## tetragonal GeIrMn2 in P4/mmm
PBEsol results
remark: without LO-TO splitting
highest phonon wavenumber at q = 0 (without LO–TO splitting): 286 cm-1

## trigonal F6Li2Si in P-31m
SevenNet-0+D3(BJ) (machine-learned potential) results
formation energy from the elements: -3.11 eV/atom
experiment: F6Li2Si (P321): formation enthalpy = -688.9 kcal/mol (298 K)